First-principles data

Mn3Co3Al5Ge [Cmm2]
functional: DFT (PBEsol)
DOS near E_F (about ±0.4 eV): 0.512 states/eV per atom
spin polarization around the Fermi energy: -16.98 %
max. atomic spin moment m_s: 2.168 μB

C10H22MnN4O16P4 [P-1], at 2.5 GPa
functional: rVV10
remark: without LO-TO splitting
maximum zone-center phonon frequency (no LO-TO splitting): 3491 cm⁻¹